First-principles data

Ga2VZr2 (space group P4/mbm, No. 127) was studied in DFT (r2SCAN), where its number of electrons in occupied 4p states per Ga atom equals 2.5 and its occupied Ga 4p band centre relative to E_F equals -2.44 eV.

Within DFT (r2SCAN), YAsS (space group Pnma, No. 62) is found to have an interband contribution to ε_2 at 3 eV of 8.4 and an interband contribution to ε_2 at 5 eV of 9.3.

Y3ScAu2 (space group Pmc21) was studied in DFT (r2SCAN), where its spectral extent of optical hyperbolicity equals 0.00 eV and its average interband ε₂ between 800 and 2500 nm equals 26.

Sn2ScKCl8 (space group P-1, No. 2) was studied in r²SCAN+rVV10, where its mean Bader effective charge Q_B of K equals 0.87 e, its mean Bader effective charge Q_B of Sc equals 2.01 e, its mean Bader effective charge Q_B of Sn equals 1.35 e and its mean Bader effective charge Q_B of Cl equals -0.70 e.

Within DFT (r2SCAN), NiB4 (space group Cm) is found to have an interband contribution to ε_2 at 0.5 eV of 23, an interband contribution to ε_2 at 0.75 eV of 43, an interband contribution to ε_2 at 1 eV of 27, an interband contribution to ε_2 at 1.25 eV of 20, an interband contribution to ε_2 at 1.5 eV of 14 and an interband contribution to ε_2 at 2 eV of 9.9.

PdTl3Li3O8 (space group R-3m, No. 166) was studied in DFT (r2SCAN), where its distance between the nearest palladium and oxygen atoms equals 2.01 angstrom, its distance between the nearest lithium and oxygen atoms equals 2.22 angstrom and its distance between the nearest thallium and oxygen atoms equals 2.26 angstrom.

Within DFT (r2SCAN), Na3LiTc2O6 (space group C2/m) is found to have a magnetic moment of 0.00 μ_B/atom.

ordered ScIn0.2Al0.8 (space group P4/mmm, No. 123) was studied in DFT (r2SCAN), where its interband contribution to ε_2 at 3 eV equals 13 and its interband contribution to ε_2 at 5 eV equals 6.5.